DFT results

* ordered Cd₀.₅Zn₀.₅S (space group P4̄m2, tetragonal), (100) surface, top layer CdS, then ZnS, from the bulk band edges: HSE electron affinity 4.0 eV
* MgHg3Se4 (space group I-42m), (001) surface, ending in half a plane of Hg over 2 Se, from the bulk band edges: r2SCAN+rVV10 electron affinity 5.3 eV
* chalcopyrite MgGeAs₂, (110) surface, top layer As, then MgGe, from the bulk band edges: r²SCAN electron affinity 4.0 eV
* BaUTiO6 (space group P21/c), (001) surface, ending in O over O and U, from the bulk band edges: r²SCAN electron affinity 3.7 eV